A Cl interstitial in Pt (space group Fm-3m) (p(HCl) = p(H2) = 1 bar, assuming no compound formation) was studied in PBEsol on rescaled r2SCAN geometries (remark: not checked against measurements; run without spin, though r2SCAN would give the crystal moments; the small cell strains the interstitial, raising its energy), where its log10 of the chlorine solubility (atoms per host atom) at 100 °C equals -91.5, its log10 of the chlorine solubility (atoms per host atom) at 400 °C equals -53.0 and its log10 of the chlorine solubility (atoms per host atom) at 800 °C equals -35.2.
Within DFT-r2SCAN, an O atom (bonded to 1 In, 1 Ga and 2 Zn; 3.26 Å from the defect) at interstitial H (charge -1; as H on metal; nearest metals Zn at 1.8 Å, In at 1.9 Å, Zn at 2.5 Å, In at 3.4 Å and Zn at 3.5 Å) in amorphous InGaZnO4 (cooled at 3 K/ps) (remark: such values missed their lab check; a learned potential made the glass; usually not the lowest form at this charge; includes a lasting rearrangement of the glass) is found to have a ¹⁷O C_Q of -2.59 MHz and a ηQ of 0.69.
Within RPBE, unsaturated Si bond on an Si atom bonded to one Ge, one O and one Si near the interface of HfO2/SiO2 on Si0.5Ge0.5(001) with the in-plane lattice constant of Si (0.7 Å into the Si0.5Ge0.5 from interface 1, the upper (001) face of Si0.5Ge0.5 against SiO2, total charge 0, reaction: Si• + H2 → Si-H + H) (remark: one path at one site in one model; the released atom ends up bonded, not free; the same calculation in HSE06 missed its lab check) is found to have a forward reaction barrier of 0.82 eV.
RuO(Me-amd)* decomposition to RuO* and Me-amd* on Ru(10-15) (Me-amd: N,N'-dimethylacetamidinate) was studied in r2SCAN+rVV10//rev-vdW-DF2 (remark: this method puts whole depositions too far uphill), where its reaction energy E_rxn, non-interacting separate adsorbates equals -0.43 eV.